{"formula": "ferroelectric orthorhombic HfO2", "case": "(F_{O} + La_{Hf}) complex, charge +1, spin 1/2, on the O site with 3 Hf at a mean 2.10 Å, about C1 symmetry, nucleus: Hf with 7 O at 2.03 to 2.26 Å, 4.01 Å from the atom with the most spin", "xc": "HSE06", "remark": "a lower, rearranged state exists; the electron may be partly the host's own; the isotropic part lacks core polarization", "isotropic hyperfine coupling constant of ¹⁷⁷Hf [MHz]": 14.0, "¹⁷⁷Hf anisotropic hyperfine parameter b (A∥ = a + 2b) [MHz]": 5.02}